First-principles data

crystal & symmetry & case & method & remark & result \\
\hline
gallium mononitride (GaN) & - & F-C pair (F$_\text{i}$–C$_\text{Ga}$) & HSE06 & C_Ga–F_i(+2) can rearrange into a lower defect; C_Ga–F_i can rearrange into a lower defect; F_i can rearrange into a lower defect & binding energy (positive if they attract) (C_Ga(+1) + F_i(+1) → C_Ga–F_i(+2)) 1.16 eV \\
m-hafnium(IV) oxide & - & Ta-La pair (Ta$_\text{Hf}$–La$_\text{Hf}$) & PBE0 & the host may rearrange around La_Hf–Ta_Hf(+2); the host may rearrange around La_Hf(+1) & binding energy (positive if they attract) (La_Hf(+1) + Ta_Hf(+1) → La_Hf–Ta_Hf(+2)) 0.07 eV \\
4H-carborundum & P6$_3$mc & complex formed by a vanadium substitutional on Si and Si on the C site & HSE06 & - & binding energy (positive if they attract) (Fermi level at the valence band's top) 1.67 eV; binding energy (positive if they attract) (Fermi level at mid-gap) 0.79 eV; binding energy (positive if they attract) (Fermi level at the conduction band's bottom) 0.55 eV; binding energy (positive if they attract) (between neutral defects) 0.79 eV \\
α-quartz silicon(IV) oxide & - & Na-S pair (Na$_\text{i}$–S$_\text{O}$) & HSE06 & - & binding energy (positive if they attract) (S_O(0) + Na_i(0) → S_O–Na_i(0)) 0.48 eV \\
monoclinic zirconium(IV) oxide & P2$_1$/c & Y-Sr pair (Y$_\text{Zr}$–Sr$_\text{Zr}$) & r2SCAN & the host may rearrange around Sr_Zr–Y_Zr(-1); the host may rearrange around Sr_Zr(0) & binding energy (positive if they attract) (Sr_Zr(0) + Y_Zr(-1) → Sr_Zr–Y_Zr(-1)) 0.48 eV \\
HfZrO4 & Pc & Mg on Hf's site next to Si on Hf's site, an ordered alloy & HSE06 & some electrons of Mg_Hf–Si_Hf(-4) may be the host's own; Mg_Hf–Si_Hf(-4) may not be converged; some electrons of Si_Hf(-2) may be the host's own & binding energy (positive if they attract) (Fermi level at the conduction band's bottom) -0.05 eV \\
gallium monoarsenide (GaAs) & - & vacancy-Sn pair (V$_\text{As}$–Sn$_\text{Ga}$) & r2SCAN & Sn_Ga–v_As can rearrange into a lower defect; v_As can rearrange into a lower defect & binding energy (positive if they attract) (Sn_Ga(+1) + v_As(+1) → Sn_Ga–v_As(+2)) 0.72 eV; binding energy (positive if they attract) (Sn_Ga(+1) + v_As(-1) → Sn_Ga–v_As(0)) 1.01 eV \\
argutite (germanium(IV) oxide) & - & vacancy-Si pair (V$_\text{Ge}$–Si$_\text{Ge}$) & r2SCAN & Si_Ge–v_Ge can rearrange into a lower defect; v_Ge can rearrange into a lower defect & binding energy (positive if they attract) (Si_Ge(0) + v_Ge(-2) → Si_Ge–v_Ge(-2)) 0.23 eV; binding energy (positive if they attract) (Si_Ge(0) + v_Ge(-3) → Si_Ge–v_Ge(-3)) 0.18 eV \\
β-Ga2O3 & C2/m & Ge on Ga's site next to a vacancy of Ga & PBE0 & v_Ga can rearrange into a lower defect & binding energy (positive if they attract) (Ge_Ga(+1) + v_Ga(-1) → Ge_Ga–v_Ga(0)) 0.73 eV; binding energy (positive if they attract) (Ge_Ga(+1) + v_Ga(-3) → Ge_Ga–v_Ga(-2)) 1.76 eV \\
beta-trisilicon tetranitride & - & O-O pair (O$_\text{i}$–O$_\text{N}$) & HSE06 & the host may rearrange around O_N(0) & binding energy (positive if they attract) (between neutral defects) 3.84 eV \\
alpha-Al2O3 & R-3c & C on O's site next to Zr on Al's site & HSE06 & C_O–Zr_Al(+7) has rearranged away from the named sites; C_O–Zr_Al(+7) may not be converged; the host may rearrange around C_O–Zr_Al(+7); C_O(+6) may not be converged & binding energy (positive if they attract) (Fermi level at the valence band's top) -2.65 eV \\
cubic calcium difluoride & - & vacancy-La pair (V$_\text{F}$–La$_\text{Ca}$) & r2SCAN & - & binding energy (positive if they attract) (La_Ca(+1) + v_F(0) → La_Ca–v_F(+1)) 0.15 eV; binding energy (positive if they attract) (La_Ca(+1) + v_F(-1) → La_Ca–v_F(0)) 0.99 eV; binding energy (positive if they attract) (La_Ca(0) + v_F(-1) → La_Ca–v_F(-1)) 0.69 eV \\
monoclinic indium gallium zinc oxide (InGaZnO$_4$) & P2/m & vacancy-Hf pair (V$_\text{Zn}$–Hf$_\text{In}$), ordered alloy & HSE06 & - & binding energy (positive if they attract) (Fermi level at mid-gap) 0.92 eV; binding energy (positive if they attract) (Fermi level at the conduction band's bottom) 0.92 eV \\